When the V_C–He complex in TiC (Fm-3m) (He adjacent to 6 Ti and 12 C) is calculated with r2SCAN+rVV10 on rescaled r2SCAN geometries (remark: not checked against measurements), the Eb of interstitial He to the vacancy (no ZPE, Eb > 0 for attraction) is 3.09 eV and the trapping energy of interstitial helium at the vacancy (positive if trapping is favourable, including r2SCAN zero-point energy) is 3.11 eV.
We ran r2SCAN on the V_Si–He complex in Ni2Si (Pnma) (He coordinated by 10 Ni) (remark: not checked against measurements) and found that its Eb of interstitial He to the vacancy (no ZPE, Eb > 0 for attraction) is 2.68 eV and its Eb of interstitial He to the vacancy (with ZPE, Eb > 0 for attraction) is 2.72 eV.
We ran r2SCAN+rVV10 on rescaled r2SCAN geometries on the V_Si–He complex in IrSi (Pnma) (He adjacent to 6 Ir and 2 Si) (remark: not checked against measurements) and found that its Eb of interstitial He to the vacancy (no ZPE, Eb > 0 for attraction) is 1.94 eV and its trapping energy of interstitial helium at the vacancy (positive if trapping is favourable, including r2SCAN zero-point energy) is 2.01 eV.